DFT results

| crystal | case | theory | remark | isotropic ⁵¹V hyperfine coupling a [MHz] | axial ⁵¹V hyperfine coupling b (A∥ = a + 2b) [MHz] |
|---|---|---|---|---|---|
| diamond cubic silicon | defect pair of the vanadium interstitial and Au on a lattice site, charge +2, spin 1, about C2v symmetry, nucleus: V with 9 Si at 2.45 to 2.77 Å and 1 Au at 2.75 Å, part of the defect and with the most spin | DD-PBE0 on HSE06 geometries | transition-metal guests' couplings missed their lab check; the orbital term is left out, and may be large | -69.9 | 15.1 |